{"compound": "rhombohedral strontium uranate", "system": "(11-20) surface plane, film 7.8 angstroms in thickness", "method": "PBEsol+U", "surface energy [J/m²]": 0.88}
{"compound": "rhombohedral Cu6Zn", "space_group": "No. 148", "system": "(10-11) surface plane, film 12.7 angstroms in thickness", "method": "r2SCAN", "surface energy [J/m²]": 1.87}
{"compound": "tetragonal Ge3RuSr", "space_group": "No. 107", "system": "(1 0 0) surface plane, film 6.6 angstroms in thickness", "method": "PBEsol", "surface energy [J/m²]": 1.03}
{"compound": "orthorhombic AlTi3Zn", "space_group": "No. 63", "system": "(0 0 1) surface plane, film 7.8 angstroms in thickness", "method": "MS-PBEl", "remark": "doubtful: it includes the strain energy of another functional's geometry", "surface energy [J/m²]": 1.85}
{"compound": "rhombohedral Ag2Ca4Ga", "space_group": "No. 166", "system": "(10-11) surface plane, film 13.1 angstroms in thickness", "method": "HSE06", "remark": "doubtful: it includes the strain energy of another functional's geometry", "surface energy [J/m²]": 0.64}
{"compound": "monoclinic MoTa3", "space_group": "No. 11", "system": "(0 1 0) surface plane, film 6.9 angstroms in thickness", "method": "PET-OMAD-S (machine-learned potential)", "surface energy [J/m²]": 2.74}
{"compound": "monoclinic CdHgSe3Zn", "space_group": "No. 8", "system": "(0 1 0) surface plane, film 8.4 angstroms in thickness", "method": "LDA", "remark": "doubtful: it includes the strain energy of another functional's geometry", "surface energy [J/m²]": 0.47}
{"compound": "tetragonal CrCuO3SSr2", "space_group": "No. 129", "system": "(1 0 0) surface plane, film 7.7 angstroms in thickness", "method": "r²SCAN+rVV10", "remark": "doubtful: it includes the strain energy of another functional's geometry", "surface energy [J/m²]": 1.14}
{"compound": "orthorhombic C2SiTi", "space_group": "No. 26", "system": "(1 1 0) surface plane, film 11.4 angstroms in thickness", "method": "HSE06", "surface energy [J/m²]": 1.95}
{"compound": "tetragonal Ni2RuY3", "space_group": "No. 123", "system": "(1 0 1) surface plane, film 12.7 angstroms in thickness", "method": "r2SCAN", "surface energy [J/m²]": 1.75}
{"compound": "CaLa2Pt2PdSn3", "space_group": "Amm2", "system": "(110) surface, 7.9 Å film", "method": "r2SCAN", "surface energy [J/m²]": 1.15}
{"compound": "Fe2Co2PtNi", "space_group": "P-3m1", "system": "(11-20) surface, 8.1 Å film", "method": "PET-OMat-S (machine-learned potential)", "surface energy [J/m²]": 2.02}
{"compound": "tetragonal AlIr2W", "space_group": "No. 123", "system": "(1 1 0) surface plane, film 6.0 angstroms in thickness", "method": "r2SCAN", "surface energy [J/m²]": 3.06}
{"compound": "tetragonal Cu2GaTi3", "space_group": "No. 123", "system": "(1 1 0) surface plane, film 5.9 angstroms in thickness", "method": "r2SCAN", "surface energy [J/m²]": 1.81}
{"compound": "orthorhombic Cs2Sb", "space_group": "No. 62", "system": "(1 1 0) surface plane, film 8.8 angstroms in thickness", "method": "r²SCAN+D3(BJ)-ATM", "surface energy [J/m²]": 0.33}
{"compound": "LaIrPtSi2", "space_group": "P4/nmm", "system": "(100) surface, 6.3 Å film", "method": "r2SCAN", "surface energy [J/m²]": 1.64}
{"compound": "tetragonal Al2MoO6", "space_group": "No. 136", "system": "(1 0 0) surface plane, film 9.0 angstroms in thickness", "method": "MACE-MPA-0+D3(BJ) (machine-learned potential)", "surface energy [J/m²]": 1.21}
{"compound": "tetragonal In2LaMgZn", "space_group": "No. 119", "system": "(1 0 0) surface plane, film 9.0 angstroms in thickness", "method": "HISS", "remark": "doubtful: it includes the strain energy of another functional's geometry", "surface energy [J/m²]": 1.05}
{"compound": "Ge3C2", "space_group": "Imm2", "system": "(110) surface, 4.9 Å film", "method": "r2SCAN", "surface energy [J/m²]": 1.76}
{"compound": "Ni2AuSn4", "space_group": "R-3m", "system": "(10-11) surface, 7.2 Å film", "method": "HSE06", "remark": "doubtful: it includes the strain energy of another functional's geometry", "surface energy [J/m²]": 0.81}
{"compound": "La4N2O", "space_group": "R-3m", "system": "(11-20) surface, 9.1 Å film", "method": "PBEsol", "surface energy [J/m²]": 1.02}
{"compound": "YFePdSi2", "space_group": "I-4m2", "system": "(100) surface, 11.8 Å film", "method": "HSE06", "remark": "doubtful: it includes the strain energy of another functional's geometry", "surface energy [J/m²]": 1.02}
{"compound": "orthorhombic Ni2Sc2Si", "space_group": "No. 71", "system": "(1 0 0) surface plane, film 3.9 angstroms in thickness", "method": "r2SCAN", "surface energy [J/m²]": 1.87}
{"compound": "orthorhombic CsCu5Se3", "space_group": "No. 51", "system": "(1 0 0) surface plane, film 19.8 angstroms in thickness", "method": "PBEsol", "surface energy [J/m²]": 0.49}
{"compound": "Hf2PtNiSi2", "space_group": "R3m", "system": "(11-20) surface, 10.4 Å film", "method": "PBEsol", "surface energy [J/m²]": 2.34}
{"compound": "rhombohedral Ag3AuSe2", "space_group": "No. 155", "system": "(10-10) surface plane, film 6.3 angstroms in thickness", "method": "HSE06", "remark": "doubtful: it includes the strain energy of another functional's geometry", "surface energy [J/m²]": 0.21}
{"compound": "tetragonal Nb5Te4", "space_group": "No. 87", "system": "(1 1 0) surface plane, film 7.3 angstroms in thickness", "method": "SOGGA", "remark": "doubtful: it includes the strain energy of another functional's geometry", "surface energy [J/m²]": 0.61}
{"compound": "monoclinic As2GaIn5Sb4", "space_group": "No. 5", "system": "(1 0 0) surface plane, film 13.4 angstroms in thickness", "method": "LDA", "remark": "doubtful: it includes the strain energy of another functional's geometry", "surface energy [J/m²]": 0.56}
{"compound": "monoclinic Ag2Ga2SSe3", "space_group": "No. 5", "system": "(1 0 0) surface plane, film 10.9 angstroms in thickness", "method": "PBEsol", "surface energy [J/m²]": 0.65}
{"compound": "Sr2Sc2O5", "space_group": "C2/m", "system": "(110) surface, 7.7 Å film", "method": "HISS", "remark": "doubtful: it includes the strain energy of another functional's geometry", "surface energy [J/m²]": 1.11}
{"compound": "Sr2Ga2Al", "space_group": "C2/m", "system": "(010) surface, 4.6 Å film", "method": "HSE06", "remark": "doubtful: it includes the strain energy of another functional's geometry", "surface energy [J/m²]": 0.68}
{"compound": "α-UO3", "space_group": "P-3m1", "system": "(10-10) surface, 16.3 Å film", "method": "MACE-MPA-0+D3(BJ) (machine-learned potential)", "surface energy [J/m²]": 0.72}